Simulation summary

compound & space group & system & theory & remark & result \\
\hline
rock salt Al0.67Sc0.33N with In on 4.17% of the cation sites & - & stress-free, one quasi-random Al30Sc16In2N48 cell & LDA & the same calculation in r2SCAN+rVV10 missed its lab check & energy relative to the wurtzite-type (B4) structure 43.4 meV per formula unit \\
gas-phase dissociative electron attachment e⁻ + PH(NHMe)2 → P(NHMe)2 + H⁻ & - & - & PBE0-D3(BJ)//ωB97X-D3(BJ) & not checked against measurements & E_th (thermochemical, 0 K) 2.57 eV \\
gaseous Ru(cod)(CO)2 & - & name: dicarbonyl(1,5-cyclooctadiene)ruthenium & binary-encounter-Bethe (BEB) theory on Hartree-Fock orbitals with an ωB97M-V threshold & not checked against measurements; Hartree-Fock's electronic state may differ from DFT's & maximum total ionisation cross section by electron impact 29.6 Å²; electron energy E_max at peak ionization cross section 80 eV \\
Mo & Im-3m & free-standing 1.73 nm thick (100) film, 11 atomic layers & PBEsol on rescaled r²SCAN geometries & - & DOS at E_F 0.769 states/(eV atom) \\
adsorbed Al(CH3) on Co(0001) & - & - & rev-vdW-DF2 & - & minimum adsorbate–surface Al–Co distance 2.42 Å; intramolecular Al–C bond length of the adsorbed species 1.95 Å; intramolecular C–H bond length of the adsorbed species 1.10 Å \\
wurtzite GaN with Sc on 41.7% of the cation sites, with the dopants filling adjacent basal planes in turn & - & stress-free, Ga28Sc20N48 cell & LDA & - & lattice parameter a 3.275 Å; lattice parameter c 5.248 Å \\
RuTi & Pm-3m, no. 221 & slip on (100) with slip vector [001] & r2SCAN & - & slip vector magnitude 3.066 Å \\
4-layer stack of BN in Ab Bc Ca Ac stacking & - & registry given bottom first, anions in caps & LDA & not checked against measurements; the LDA lacks long-range dispersion & binding energy per pair of adjacent layers 10.18 meV Å⁻² \\
amorphous form of InGaZnO4 & - & In atom (bonded to 5 O; 3.36 Å from the defect) at interstitial H (charge +1; as a hydroxyl; nearest metals Ga at 2.3 Å, Zn at 2.5 Å, Zn at 2.5 Å, In at 2.6 Å and Zn at 2.7 Å) & r2SCAN & not checked against measurements; a learned potential made the glass; without the cell's charged background, about 0.2 eV higher per unit of positive charge; with the core hole its sign may differ & initial-state In 1s core-level binding energy shift relative to the In average in the defect-free film 0.30 eV; ΔE_B(In 1s, initial state) with respect to the same site in the defect-free cell 0.23 eV \\
a-GaZnO (Ga:Zn = 2:1) & - & O atom (bonded to 3 Ga and 1 Zn; 2.74 Å from the defect) at interstitial H (charge +1; as a hydroxyl; nearest metals Zn at 2.2 Å, Zn at 2.4 Å, Zn at 2.5 Å, Ga at 2.7 Å and Zn at 2.9 Å) & r2SCAN & such values missed their lab check; a learned potential made the glass & ¹⁷O quadrupolar coupling constant C_Q -1.93 MHz; EFG asymmetry parameter η 0.76 \\
Si & - & complex formed by substitutional C and substitutional Zn (C_Si–Zn_Si), charge 0, spin 1, about C3v symmetry, nucleus: Si with 4 Si at 2.36 to 2.37 Å, 3.85 Å from the atom with the most spin, mean of 3 alike & r²SCAN on HSE06 geometries & - & spin-up minus spin-down electron count in the atom's Voronoi cell 0.022 electrons \\
isolated neutral Ni–Mo atom pair & - & zero of energy at infinitely separated atoms, lowest electronic state obtained & scalar-relativistic PBE0 & not checked against measurements & interatomic potential energy U(r) at r = 0.6 Å 1010.6 eV; interatomic potential energy U(r) at r = 0.7 Å 541.9 eV; interatomic potential energy U(r) at r = 0.8 Å 304.4 eV; interatomic potential energy U(r) at r = 0.9 Å 178.5 eV; interatomic potential energy U(r) at r = 1 Å 107.3 eV; interatomic potential energy U(r) at r = 1.1 Å 65.01 eV \\
neutral hydrolysis of the SiF2-Si backbond in water on an edge of the H-capped Si10 cage model of Si(100) & - & associative mechanism, in pure water, 3 extra water molecules treated explicitly & ωB97M-V/C-PCM//B3LYP-D4 & this method missed its lab check & reactant-complex free energy at 25 °C, referenced to the free reactants 30.1 kJ mol⁻¹; first transition-state free energy with respect to infinitely separated reactants (silicon–oxygen bond formation and hydrogen transfer, 25 °C) 54.3 kJ mol⁻¹; relative Gibbs energy of intermediate 1 (adduct, 25 °C, separated reactants = 0) 41.3 kJ mol⁻¹; Gibbs free energy of TS2 (Si–Si bond cleavage) relative to the separated reactants at 25 °C 70.5 kJ mol⁻¹; ΔG of the second intermediate vs. separated reactants (bond broken, new group bound to the center, 25 °C) 60.8 kJ mol⁻¹; Gibbs free energy change at 25 °C from the separated reactants to the third transition state (2 H transfers) 65.3 kJ mol⁻¹ \\
clean (001) face of TiSi2 in the C54 structure & - & surface Si atom (bonded to Si and 4 Ti, and to C of the adsorbate; level with the adsorbate-free surface's top heavy atom) beside reacted hexafluorobutadiene (split into C4F3 (on Si and Ti) and 3 × F (on Ti)), coverage 0.64 × 10¹⁴ cm⁻² & r²SCAN on r²SCAN+rVV10 geometries & the thin slab distorts; the surface is metastable, as it has a lower form; other products may be lower & atoms-in-molecules (AIM) charge on Si in the ground state 0.21 e; Bader charge on Si in the core-hole state, including the charge of the hole -0.36 e \\
non-crystalline In–Ga–Zn oxide with [In]:[Ga]:[Zn] = 1:2:1 & - & Zn atom (bonded to 5 O; to 4 O without the defect; 3.62 Å from the defect) at an O vacancy holding one H (charge +1; as H on metal; the missing O was bonded to 1 In, 1 Ga and 1 Zn; nearest metals Ga at 1.8 Å, In at 2.1 Å, Zn at 2.5 Å, Ga at 2.8 Å and Zn at 3.4 Å) & HSE06 on r²SCAN geometries & such values missed their lab check; a learned potential made the glass & ⁶⁷Zn NQCC (C_Q) -12.3 MHz \\
CoCp(CO)2 adsorbed on amorphous HfO2 with 6.7 OH per nm² & - & undissociated, 0.84 molecules/nm² & ωB97M-V//r²SCAN+rVV10 & not checked against measurements; one small patch, and a learned potential made the glass & adsorption energy E_ads (negative = exothermic) -1.01 eV \\
unsupported (111) nanosheet comprising 2 cationic layers of orthorhombic Pca21-Hf0.5Zr0.5O2 & - & P along c, Hf and Zr ordered on alternate planes, F⁻ adsorption on the positive side and F-for-O substitution on the negative side, 1 of each per 45 Å² & r²SCAN+rVV10 & not checked against measurements & percentage change from bulk in the separation of cation layers 1 and 2 (labelled from the positively polarised face) -0.1 % \\
4H-SiC & - & complex formed by a substitutional O impurity at the C site and a substitutional O impurity at the C site (O_C–O_C), 4H polytype, charge +1, spin 1/2, on the hexagonal site of C and the hexagonal site of C, about C1 symmetry, nucleus: O with 3 Si at 1.81 to 1.87 Å, part of the defect, 3.91 Å from the atom with the most spin & DD-PBE0 on HSE06 geometries & this charge is never the stable one & a_iso(¹⁷O) -0.52 MHz; ¹⁷O anisotropic HFCC A_aniso (A∥ = A_iso + 2A_aniso) -0.65 MHz; ¹⁷O C_Q 6.59 MHz; spin-up minus spin-down electron count in the atom's Voronoi cell 0.005 electrons \\
wurtzite AlN with 12.5% Ca and 12.5% Zr on the cation sublattice & - & unstressed single-domain crystal, disorder represented by a single Al36Ca6Zr6N48 quasirandom cell & PBEsol & not checked against measurements & stiffness coefficient C11 279 GPa; stiffness coefficient C12 135 GPa; stiffness coefficient C13 115 GPa; stiffness coefficient C33 218 GPa; stiffness coefficient C44 86 GPa \\
H in place of one Al atom 4.0 Å below the Al-terminated Al3Ta(110) surface & - & H sits at the side of the vacancy, whose formation is included & rev-vdW-DF2 & - & vertical position of H above the clean surface's outermost atoms -3.23 Å; deviation of the hydrogen atom from the regular lattice position 1.05 Å; H–Ta nearest-neighbour distance 2.01 Å; H–Al nearest-neighbour distance 2.29 Å; partial charge on H from Bader analysis -0.50 e; greatest distance moved by a host atom 0.12 Å \\
LaF3 (0001) & - & reaction La* + 3 F* + Hdmae(g) → La vacancy + LaF2(dmae)(g) + HF(g) (dmae = 2-dimethylaminoethoxide) at a top La atom (originally bonded to 9 F), lateral cell area of 1.33 nm² & HSE06-D3(BJ)//r²SCAN+rVV10 & r2SCAN+rVV10 missed its lab check on which materials etch & overall reaction energy per atom removed 5.90 eV \\
bare NiAl(110) & - & surface Al atom (bonded to 6 Ni and 4 Al, and to N of the adsorbate; 0.1 Å above the adsorbate-free surface's top heavy atom) beside intact adsorbed NO, coverage 1.08 per nm² & PBEsol ΔSCF on r²SCAN+rVV10 geometries & its lab check passed, but had no case like this & Al 2p3/2 chemical shift referenced to the substrate's own Al 2p3/2 line 0.50 eV \\
gaseous ZnH(SiMe3)⁺ & - & doublet, cation of: hydrido(trimethylsilyl)zinc & ωB97X-D3(BJ) & - & ZPE correction 3.168 eV \\
OH-terminated β-Ga2O3(010) with 5.8 terminal OH/nm² plus 5.8 bridging OH/nm² & - & reaction O-H* + MoO2Cl2 → O-MoO2Cl* + HCl (first ligand exchange), 1.37 nm² slab cell & r²SCAN+rVV10 & - & Mo–O distance for the bond formed in the reaction, in the product 1.78 Å \\
the reaction CCHCHCHCCH2CH2CO* + O* → CCHCHCHCCHCH2CO* + OH* on Rh(211) & - & - & harmonic transition-state theory on rev-vdW-DF2 & this method missed its lab check on barriers & log10 of the forward rate coefficient in s⁻¹ per surface site at 200 °C, for unit coverages of the reactants 0.5; log10 of the forward rate coefficient in s⁻¹ per surface site at 300 °C, for unit coverages of the reactants 2.5; log10 of the forward rate coefficient in s⁻¹ per surface site at 400 °C, for unit coverages of the reactants 3.9; log10 of the reverse rate constant in s⁻¹ at 300 °C, per site at unit coverages -1.8 \\
InN & - & substitutional Sb impurity at the In site (Sb_In), charge state +2, free-carrier scattering neglected, defect concentration 1 × 10²⁰ cm⁻³, directionally averaged & PBEsol (partly with r²SCAN force constants) + T-matrix and Boltzmann transport & the same calculation in r2SCAN missed its lab check on dopants that give free carriers; the defect's scattering is probably a little low; the host's gap nearly or wholly closes in this functional & suppression of the phonon thermal conductivity at room temperature 31 %; defect contribution to the thermal resistivity at room temperature 4.1 m K/kW \\
amorphous Al2O3 on monolayer WSe2 & - & mean line of the regular Al atoms inside the amorphous Al2O3 in a stack & HSE06 ΔSCF on HSE06+D3(BJ) geometries & one small model of the interface & core-level Al 2p binding energy (from the valence band maximum of monolayer WSe2, calibrated to one measured line) 74.29 eV \\
hcp Ru Σ13 (31-40)[0001] symmetric tilt grain boundary containing Zn & - & on a Ru site at a distance of 2.5 Å from the grain boundary plane, 1 solute atom per 0.83 nm² of boundary & r2SCAN & this method missed its lab check & solute binding energy relative to a substitutional site in bulk Ru, negative if bound -0.34 eV \\
a-InZnO (In:Zn = 5:1) & - & O atom (neighbours In at 2.06 Å (which has 5 O), In at 2.16 Å (5 O), In at 2.32 Å (6 O); 2.36 Å from the defect) at an O vacancy (charge +2; the missing O was bonded to 4 In; nearest metals In at 2.1 Å, In at 2.2 Å, In at 2.4 Å, In at 2.8 Å and In at 3.6 Å) & LAK ΔSCF on r²SCAN geometries & not checked against measurements; a learned potential made the glass; without the cell's charged background, about 0.2 eV higher per unit of positive charge & E_B(O 1s) − ⟨E_B(O 1s, defect-free film)⟩ -0.17 eV \\
non-crystalline In–Ga–Zn oxide with [In]:[Ga]:[Zn] = 2:1:2 & - & Zn atom (bonded to 4 O; 3.49 Å from the defect) at an O vacancy (charge +2; the missing O was bonded to 1 Ga and 3 Zn; nearest metals Ga at 2.1 Å, Zn at 2.2 Å, Zn at 2.3 Å, Zn at 2.7 Å and Zn at 3.2 Å) & r2SCAN & such values missed their lab check; a learned potential made the glass; includes a lasting rearrangement of the glass & ⁶⁷Zn NQCC (C_Q) -17.4 MHz; EFG asymmetry parameter η 0.72 \\
SiCl overlayer on the Si-terminated (011) face of PtSi (b < a < c axis setting) & - & simulation cell of 1.58 nm² in the surface plane & optB88-vdW//rev-vdW-DF2 & not checked against measurements; lies above a mixture of thinner and denser layers in rev-vdW-DF2 & average formation energy ΔE_form per adsorbed species at 5.1 adsorbates/nm², with gaseous SiH4, HCl and H2 as references -1.28 eV \\
amorphous SiO2 film surface with an areal OH density of 4.1/nm² & - & reaction O-H* + TiI4 → O-TiI3* + HI, lateral cell area: 1.45 nm² & r²SCAN+rVV10 & one patch of a glass that a learned potential made; the slab has a lower form & Ti-O distance of the bond formed in the reaction, in the product geometry 1.76 Å \\